monoclinic AlB₅N₃P₃ (Cm, No. 8)
functional: PBE+D3(BJ)
remark: doubtful
hole mass (harmonic mean over directions): 0.432 m_e